DFT results

Within DFT-LDA, P substituting for S in AgHgSBr (Pmma) (1 in 8) (remark: doubtful: it includes the strain energy of another functional's geometry) is found to have a substitutional energy of 1.43 eV. A (0001) slab of Fe2Co3 (around 8 Å thick, {111} surface in the parent cubic setting, substitutional Mn on the outermost Co sites) was studied in HSE (remark: doubtful: the result may owe much to the strain of another method's geometry), where its work function equals 3.49 eV. A tellurium substitutional (TeGe) (site 2 of 2) in 4H-Ge (P63/mmc) (on 1 of 72 sublattice sites) was studied in DFT-LDA, where its theoretical electronic gap between occupied and empty levels equals 0.000 eV. Within r²SCAN, NiTeS2 (R-3m) is found to have a density of states N(E) averaged over approximately EF ± 0.2 eV of 0.724 states/eV per atom and an average vF of 5.022 10⁵ m/s. P substituting for In in In2Ge2O7 (Fd-3m) (1 in 8) was studied in SevenNet-l3i5+D3(BJ) (machine-learned potential), where its substitutional energy equals 2.18 eV. A neutral Au-on-In antisite (site 1 of 2) in AuAg15In4 (P4/mmm) (40-atom cell, from the pure elements) was studied in GGA-PBEsol, where its formation energy E_f equals 0.02 eV. ZrRhAs (F-43m) was studied in DFT-LDA, where its theoretical band gap Eg equals 1.22 eV. AuInSn (P42/mmc) was studied in r2SCAN-L, where its density of states N(E) averaged over approximately EF ± 0.4 eV equals 0.368 states/eV per atom.